{"formula": "WSSe", "case": "neutral vacant selenium site (Va(Se)) in a sheet, in-plane strain εxx = εyy = -1%, 36 atoms per cell, elemental reference states", "xc": "DFT-PBE", "E_form [eV]": 2.1}
{"formula": "BiAsO4", "sg": "I41/a", "case": "neutral Cu interstitial, 24-atom cell, from the pure elements", "xc": "DFT (LDA)", "remark": "doubtful: it includes the strain energy of another functional's geometry", "E_form [eV]": 3.1}
{"formula": "InGa3Te2Se2", "sg": "P3m1, trigonal", "case": "neutral indium self-interstitial (In(i)), 32-atom supercell, elemental reference states", "xc": "RPBE+D3", "remark": "doubtful: it includes the strain energy of another functional's geometry", "E_form [eV]": 1.9}
{"formula": "Cs2AgInBr3Cl3", "sg": "Fmm2, orthorhombic", "case": "neutral indium self-interstitial (In(i)), 30-atom supercell, elemental reference states", "xc": "DFT-PBEsol", "E_form [eV]": 1.2}
{"formula": "NaSnSb", "sg": "P6_3mc, hexagonal", "case": "neutral vacant tin site (Va(Sn)), 24-atom supercell, elemental reference states", "xc": "DFT-r2SCAN", "remark": "doubtful", "E_form [eV]": 1.3}
{"formula": "HfZr3O8", "sg": "P-4m2, tetragonal", "case": "neutral vacant oxygen site (Va(O)) (site 4 of 4), 48-atom supercell, elemental reference states", "xc": "revPBE", "remark": "doubtful: it includes the strain energy of another functional's geometry", "E_form [eV]": 5.5}
{"formula": "Mg3ZnO4", "sg": "R-3m, rhombohedral", "case": "neutral vacant magnesium site (Va(Mg)) (site 1 of 2), 32-atom supercell, elemental reference states", "xc": "DFT-PBEsol", "E_form [eV]": 7.8}
{"formula": "ThTc2Si2", "sg": "I4/mmm, tetragonal", "case": "neutral silicon-on-technetium antisite defect (Si(Tc)), +1.6% biaxial strain in the (001) plane of the ordered structure, 25-atom supercell, referenced to the pure elements", "xc": "AM05", "remark": "doubtful: it includes the strain energy of another functional's geometry", "E_form [eV]": 0.5}
{"formula": "rutile (TiO2)", "case": "neutral hydrogen interstitial (H(i)), Ti-rich environment, 24 atoms per supercell", "xc": "DFT-PBEsol", "E_form [eV]": 0.2}
{"formula": "YAl2", "sg": "Fd-3m", "case": "neutral Y vacancy, 48-atom cell, Y-rich", "xc": "DFT-PBE", "E_form [eV]": 2.4}
{"formula": "Hf2ZrSe6", "sg": "C2/m, monoclinic", "case": "neutral vacant selenium site (Va(Se)) (next to 1 Hf and 2 Zr), 27-atom supercell, elemental reference states", "xc": "PBE+D3(BJ)", "remark": "doubtful", "E_form [eV]": 3.3}
{"formula": "Sc2Pd3Al3", "sg": "P-4m2, tetragonal", "case": "neutral aluminum-on-scandium antisite defect (Al(Sc)) (next to 4 Al and 8 Pd), 32-atom supercell, elemental reference states", "xc": "DFT-r2SCAN", "remark": "doubtful: it includes the strain energy of another functional's geometry", "E_form [eV]": 0.2}
{"formula": "PdNiGe2", "sg": "Pmn2_1, orthorhombic", "case": "neutral vacant nickel site (Va(Ni)), 32-atom supercell, elemental reference states", "xc": "PET-OMat-S (machine-learned potential)", "E_form [eV]": 1.1}
{"formula": "R8 Ge", "sg": "R-3", "case": "neutral Ge vacancy (site 1 of 2), 32-atom cell, from the pure elements", "xc": "Tersoff (force field)", "remark": "doubtful: it relaxed to a cell whose proportions differ from the given one's by over 8%", "E_form [eV]": 2.2}
{"formula": "WMo3Te8", "sg": "Imm2, orthorhombic", "case": "neutral vacant tellurium site (Va(Te)) (site 3 of 4), 24-atom supercell, elemental reference states", "xc": "PET-OMAD-S (machine-learned potential)", "remark": "doubtful: it includes the strain energy of another functional's geometry", "E_form [eV]": 2.9}
{"formula": "Cd6SSe5", "sg": "P3m1, trigonal", "case": "neutral vacant cadmium site (Va(Cd)) (site 2 of 6), 36-atom supercell, elemental reference states", "xc": "MACE-MPA-0 (machine-learned potential)", "E_form [eV]": 2.5}
{"formula": "hexagonal MoSi2", "case": "neutral hydrogen interstitial (H(i)), Si-rich environment, 27 atoms per supercell", "xc": "DFT-PBE", "E_form [eV]": 2.0}
{"formula": "Ca3Ag3PAs2", "sg": "P3, trigonal", "case": "neutral arsenic-on-silver antisite defect (As(Ag)), 27-atom supercell, elemental reference states", "xc": "PBE+D3", "remark": "doubtful: it includes the strain energy of another functional's geometry", "E_form [eV]": 1.7}
{"formula": "InN", "sg": "F-43m", "case": "neutral N interstitial, 32-atom cell, N-rich", "xc": "r2SCAN+D4", "remark": "doubtful: it includes the strain energy of another functional's geometry", "E_form [eV]": 3.5}
{"formula": "PbHCl", "sg": "P63/mmc", "case": "neutral F interstitial, 24-atom cell, from the pure elements", "xc": "vdW-DF-C09", "remark": "doubtful: it includes the strain energy of another functional's geometry", "E_form [eV]": -2.3}
{"formula": "Ga3P2Bi", "sg": "I-4m2, tetragonal", "case": "neutral vacant gallium site (Va(Ga)) (next to 2 Bi and 2 P), 30-atom supercell, elemental reference states", "xc": "PET-OMAD-S (machine-learned potential)", "E_form [eV]": 0.8}
{"formula": "ZrO2", "sg": "P4_2/nmc, tetragonal", "case": "neutral vacant oxygen site (Va(O)), Zr-rich environment, 24 atoms per supercell", "xc": "DFT-PBE", "E_form [eV]": 0.7}
{"formula": "LiC", "sg": "Immm, orthorhombic", "case": "neutral vacant lithium site (Va(Li)), Li-rich environment, 32 atoms per supercell", "xc": "DFT-PBE", "E_form [eV]": 4.2}
{"formula": "NaLiNb2O6", "sg": "R3, rhombohedral", "case": "neutral vacant oxygen site (Va(O)) (3-fold site), 40-atom supercell, elemental reference states", "xc": "DFT-PBE", "remark": "doubtful: it includes the strain energy of another functional's geometry", "E_form [eV]": 5.8}
{"formula": "Cd5S2SeTe2", "sg": "Cm", "case": "neutral Se-on-Te antisite (site 1 of 2), 30-atom cell, from the pure elements", "xc": "WC", "remark": "doubtful: it includes the strain energy of another functional's geometry", "E_form [eV]": -0.5}
{"formula": "TaNb3N4", "sg": "Pmm2, orthorhombic", "case": "neutral vacant tantalum site (Va(Ta)), 32-atom supercell, elemental reference states", "xc": "DFT-PBEsol", "E_form [eV]": 2.1}
{"formula": "GeSi2", "sg": "C2/m", "case": "neutral Ge-on-Si antisite (next to 2 Ge and 2 Si), under -3% of biaxial strain in the (001) plane ({311} on the underlying cubic axes), 36-atom cell, Ge-rich", "xc": "DFT (LDA)", "E_form [eV]": 0.1}
{"formula": "rock-salt PbSe", "sg": "Fm-3m", "case": "neutral Se interstitial, 32-atom cell, Pb-rich", "xc": "DFT-PBEsol", "remark": "doubtful", "E_form [eV]": 3.0}
{"formula": "WMoP3As", "sg": "Cm", "case": "neutral As vacancy, 36-atom cell, from the pure elements", "xc": "DFT-r2SCAN", "remark": "doubtful: it includes the strain energy of another functional's geometry", "E_form [eV]": 1.5}
{"formula": "Ti3SnS8", "sg": "P-3m1, trigonal", "case": "neutral tin-on-sulfur antisite defect (Sn(S)) (next to 3 Ti), 36-atom supercell, elemental reference states", "xc": "DFT (LDA)", "remark": "doubtful: it includes the strain energy of another functional's geometry", "E_form [eV]": 0.7}
{"formula": "Cd3HgTe4", "sg": "Pm", "case": "neutral Cd-on-Hg antisite, 32-atom cell, from the pure elements", "xc": "DFT-PBEsol", "E_form [eV]": -0.5}
{"formula": "Ta3NbC4", "sg": "Cmmm, orthorhombic", "case": "neutral vacant niobium site (Va(Nb)), 32-atom supercell, elemental reference states", "xc": "PET-OMAD-S (machine-learned potential)", "E_form [eV]": 4.2}